Calculated properties

r2SCAN predicts that cubic Au6InO8 (space group Fm-3m) has a density of electronic states g(E) within roughly 0.4 eV on either side of the Fermi level of 0.412 states/eV per atom.
BEEF-vdW predicts that orthorhombic MnB4 (space group Immm) (two-up, one-down spin sequence) has a density of electronic states g(E) within roughly 0.4 eV on either side of the Fermi level of 0.156 states/eV per atom, a DOS spin polarization near EF of -1.04 % and a maximum local spin moment of 0.631 μ_B.
vdW-DF-cx gives trigonal Sr3Sc2ZrO9 (space group P-3m1) (fixed Ba3Sc2ZrO9 cell) a density of electronic states g(E) within roughly 0.4 eV on either side of the Fermi level of 0.741 states/eV per atom.
r2SCAN gives tetragonal Mn4Pt2Pd2CoNi3 (space group I4mm) a density of electronic states g(E) within roughly 0.4 eV on either side of the Fermi level of 0.620 states/eV per atom, a DOS spin polarization near EF of -26.34 % and a maximum local spin moment of 3.879 μ_B.
r2SCAN+rVV10 predicts that orthorhombic Ti2NbMoS8 (space group Pmm2) (uniaxially strained by -2% along [100]) has a density of electronic states g(E) within roughly 0.4 eV on either side of the Fermi level of 0.368 states/eV per atom, a total energy per atom referenced to zero strain of 4.449 meV/atom and a uniaxial stress (tension positive) of -3.583 GPa.
PBEsol predicts that Mn2Ru3Zn (space group P-3m1) has a density of electronic states g(E) within roughly 0.4 eV on either side of the Fermi level of 0.864 states/eV per atom, a DOS spin polarization near EF of 45.48 % and a maximum local spin moment of 2.587 μ_B.
r2SCAN gives rhombohedral Zr2Ti2Ru3N7 (space group R3m) (under biaxial strain of -1.5% in the (0001) plane, other dimensions fixed) a density of electronic states g(E) within roughly 0.4 eV on either side of the Fermi level of 0.317 states/eV per atom and an average in-plane stress (σxx + σyy)/2 (tensile > 0) of -11.42 GPa.
r2SCAN gives 9R-BaRuO3 (space group R-3m) (+2% biaxial strain in the (0001) plane) a density of electronic states g(E) within roughly 0.4 eV on either side of the Fermi level of 0.611 states/eV per atom, a total energy per atom referenced to zero strain of 7.139 meV/atom and an average in-plane stress (σxx + σyy)/2 (tensile > 0) of 4.289 GPa.